Q: What does hybrid DFT (HSE06) give for molybdenum incorporated on the vanadium sublattice (Mo_V) in rutile VO2 in P4_2/mnm, No. 136 (site fraction 1/8)?
A: The total spin magnetic moment of the cell is 9 Bohr magnetons and the largest on-site spin moment is 1.610 Bohr magnetons.

Q: What does r2SCAN+D3(BJ) give for nitrogen incorporated on the oxygen sublattice (N_O) (site 1 of 3) in IrS2O8 in C2/m, No. 12 (site fraction 1/24)?
A: The total spin magnetic moment of the cell is 4 Bohr magnetons and the largest on-site spin moment is 0.629 Bohr magnetons.

Q: What does optB88-vdW give for bismuth incorporated on the silicon sublattice (Bi_Si) in beta-cristobalite SiO2 in I-42d, No. 122 (25% Bi-doped)?
A: The total spin magnetic moment of the cell is 1 Bohr magnetons and the largest on-site spin moment is 0.270 Bohr magnetons.

Q: What does DFT (r2SCAN) give for manganese incorporated on the tin sublattice (Mn_Sn) in Sn6SiO8 in F-43m, No. 216 (16.7% Mn-doped)?
A: The total spin magnetic moment of the cell is 5 Bohr magnetons and the largest on-site spin moment is 4.146 Bohr magnetons.